Calculated properties

Within AM05, orthorhombic HfNbO4 (space group Cmmm, orthorhombic) is found to have a N(E) within ~0.2 eV of E_F of 0.510 states/eV per atom.

SnPbSi (space group Cm) was studied in GGA-PBE, where its N(E) within ~0.2 eV of E_F equals 0.122 states/eV per atom, its Voigt–Reuss–Hill shear modulus equals 23.07 GPa and its Young's modulus E in the Hill approximation equals 57.89 GPa.